{"compound": "a-Si₃N₄ with an areal density of 4.3 per nm² for NH₂ and 4.3 per nm² for NH", "system": "tetrakis(dimethylamido)molybdenum adsorbed, 1.16 nm² supercell", "method": "HSE06-D3(BJ)//r²SCAN+rVV10", "remark": "not checked against measurements; one patch of a glass that a learned potential made; the reference surface relaxed to a lower form; the slab has a lower form", "molecular adsorption energy (negative if bound) [eV]": -0.99}
{"compound": "amorphous Al2O3 with 7.2 OH per nm²", "system": "tricarbonyl(2,3-dimethylbutadiene)ruthenium adsorbed, 1.11 nm² cell", "method": "optB88-vdW//r²SCAN+rVV10", "remark": "not checked against measurements; one patch of a glass that a learned potential made; the slab has a lower form", "molecular adsorption energy (negative if bound) [eV]": -1.13}
{"compound": "methylated amorphous SiO₂ with 2.8 × 10¹⁴ Si-CH₃/cm² and 1.4 × 10¹⁴ OH/cm² (SiOCH model)", "system": "H2 adsorbed on a full inhibitor layer of butylphosphonic acid (bound by BuPO3H2 + OH* → PC4H10O3* + H2O; 0.7 per nm²), 1.45 nm² supercell", "method": "ωB97M-V//r²SCAN+rVV10", "remark": "r2SCAN+rVV10 missed its lab check on layers' densities and losses; one patch of a glass that a learned potential made; the slab may have a lower form", "molecular adsorption energy (negative if bound) [eV]": -0.11}
{"compound": "bare W(110) slab", "system": "FC6H4NH2 adsorbed, 1.13 nm² supercell", "method": "RPBE//r²SCAN+rVV10", "remark": "not checked against measurements", "molecular adsorption energy (negative if bound) [eV]": -1.17}